crystal & system & method & remark & result \\
\hline
Si(111), with one OH on each top Si atom & etch step (*Si)3Si(OH) + HCl(g) → (*Si)3SiCl + H2O(g) (HCl replacing OH), 1.15 nm² cell & r²SCAN+rVV10 & this method missed its lab check on barriers; a higher saddle may lie on the way; a lower path may exist; the saddle covers only a later part of the step & reaction barrier relative to the initial structure of the pathway 0.61 eV; transition-state energy minus the sum of the isolated reactant energies 0.03 eV \\
β-Si3N4(0001) with 6.0 NH2 and 6.0 NH per nm² & etch step (*N)2(*NH)SnF + HF(g) + H2O(g) → (*N)2SnF2···*NH2 + H2O(g) (HF adding across the Sn-N back bond (to *NH), with H2O as the proton's relay; Sn in place of the reacting Si atom), 1.50 nm² cell & HSE06-D3(BJ)//r²SCAN+rVV10 with a CCSD(T) cluster correction & r2SCAN+rVV10 missed its lab check on barriers; a lower path may exist & activation energy E_a with respect to the adsorbed reactant state 1.27 eV; transition-state energy minus the sum of the isolated reactant energies 0.08 eV; E_a,rev (from adsorbed products) 1.55 eV \\
α-quartz SiO2(0001) with 9.7 geminal silanols per nm² & etch step (*O)2Si(OH)2 + COF2(g) → (*O)2SiF(OH) + COF(OH)(g) (COF2 replacing OH), 1.44 nm² cell & ωB97M-V//r²SCAN+rVV10 & r2SCAN+rVV10 missed its lab check on barriers & energy barrier from the adsorbed state 1.24 eV; relative energy of the transition state, with the separated reactants as zero 0.91 eV; reverse activation barrier relative to the adsorbed products 2.12 eV; E_a,overall (largest rise from any state to a later one, incl. desorption) 1.24 eV \\
amorphous HfO2 with 6.7 OH per nm² & reaction C5H7O2* + H* → Hacac at a full inhibitor layer of acetylacetone (enol) (bound by Hacac + OH* → C5H7O2* + H2O; 3.3 per nm²), 1.19 nm² cell & rev-vdW-DF2//r²SCAN+rVV10 & r2SCAN+rVV10 missed its lab check on layers' densities and losses; one patch of a glass that a learned potential made & activation energy E_a 1.36 eV; energy change of reaction, with the products still adsorbed 0.89 eV; reaction energy to the separated products 2.26 eV; reaction energy for desorption of the gaseous product 1.37 eV \\
amorphous Al₂O₃ with 7.2 OH per 100 Å² of surface & reaction C5H9O2* + H* → tBuCOOH at a full inhibitor layer of pivalic acid (bound by tBuCOOH + OH* → C5H9O2* + H2O; 3.6 per nm²), lateral cell area: 1.11 nm² & optB88-vdW//r²SCAN+rVV10 & r2SCAN+rVV10 missed its lab check on layers' densities and losses; one patch of a glass that a learned potential made; the slab has a lower form & activation energy E_a 0.87 eV; energy change of reaction, with the products still adsorbed 0.38 eV; reaction energy to the separated products 1.70 eV; reaction energy for desorption of the gaseous product 1.33 eV \\
otherwise clean Si(001)-2×1 with rebonded SB steps & reaction H* + H* → H2(g) (recombinative desorption) at the two atoms of the upper terrace's last dimer (Ge-H and Ge-H), 4.73 nm² cell & RPBE//r²SCAN+rVV10 & r2SCAN+rVV10 missed its lab check on barriers; the steps were kept buckled, though a level form with spins is lower in some methods & barrier height 1.66 eV \\